First-principles data

monoclinic Sc$_{6}$AlInN$_{8}$ (space group P2)
functional: DFT (PBEsol)
directionally averaged hole effective mass (harmonic mean): 0.453 m_e
mixing enthalpy with respect to P2/c Sc$_{3}$InN$_{4}$ and P2/c Sc$_{3}$AlN$_{4}$: 14.04 meV atom⁻¹

hexagonal GaS (space group P$\bar{6}$m2)
functional: DFT-LDA
directionally averaged hole effective mass (harmonic mean): 0.369 m_e

rhombohedral AlInGa2O6 (space group #146)
functional: DFT (PBEsol)
directionally averaged hole effective mass (harmonic mean): 1.614 m_e
mixing enthalpy with respect to R32 InGaO$_{3}$ and R32 AlGaO$_{3}$: 2.997 meV atom⁻¹

monoclinic KMnS$_{2}$ (space group C2/c)
functional: revPBE
remark: doubtful: the gap is so narrow that the bands may be inverted
directionally averaged hole effective mass (harmonic mean): 1.524 m_e

r-BN (space group R3m)
functional: rev-vdW-DF2
remark: doubtful
directionally averaged hole effective mass (harmonic mean): 0.928 m_e

rhombohedral SnSb$_{2}$Te$_{4}$ (space group R$\bar{3}$m)
functional: TPSS
directionally averaged hole effective mass (harmonic mean): 0.139 m_e

ilmenite CdTiO$_{3}$ (space group R$\bar{3}$)
functional: DFT (PBEsol)
remark: doubtful
directionally averaged hole effective mass (harmonic mean): 1.425 m_e

InGaS2 (space group R3m)
functional: DFT-LDA
directionally averaged hole effective mass (harmonic mean): 0.254 m_e

AlGaHfMoO8 (space group Cm)
functional: SCAN
remark: doubtful
directionally averaged hole effective mass (harmonic mean): 6.092 m_e

Sn2SiGeO8 (space group Immm)
functional: DFT (PBE)
directionally averaged hole effective mass (harmonic mean): 1.421 m_e
Hill-averaged shear modulus G$_{H}$: 108.0 GPa
E$_{Hill}$: 275.3 GPa
largest normal-mode wavenumber at the simulation cell's Brillouin-zone center: 773.1 cm⁻¹
mixing enthalpy with respect to Cmmm SnGeO$_{4}$ and Cmmm SnSiO$_{4}$: 3.160 meV atom⁻¹

monoclinic ordered Ga$_{0.2}$Al$_{0.8}$As (space group Cm)
functional: DFT (PBE)
directionally averaged hole effective mass (harmonic mean): 0.211 m_e

rhombohedral MgZnSi$_{2}$O$_{6}$ (space group R3)
functional: DFT (PBE)
remark: doubtful
directionally averaged hole effective mass (harmonic mean): 2.394 m_e

Sb$_{2}$AsPO$_{8}$, 2D sheet
functional: GLLB-SC
remark: doubtful
directionally averaged hole effective mass (harmonic mean): 0.894 m_e

Lu2TaNbO8 (space group Immm)
functional: r2SCAN meta-GGA
directionally averaged hole effective mass (harmonic mean): 2.330 m_e

monoclinic In$_{3}$Al$_{2}$GaN$_{6}$ (space group Cm)
functional: DFT (PBEsol)
directionally averaged hole effective mass (harmonic mean): 0.271 m_e
Hill-averaged shear modulus G$_{H}$: 72.91 GPa
E$_{Hill}$: 189.8 GPa
largest normal-mode wavenumber at the simulation cell's Brillouin-zone center: 703.1 cm⁻¹
mixing enthalpy with respect to R3m InGaN$_{2}$ and R3m InAlN$_{2}$: -0.358 meV atom⁻¹

Na2TaNbO6 (space group R3)
functional: r2SCAN meta-GGA
remark: doubtful
directionally averaged hole effective mass (harmonic mean): 4.375 m_e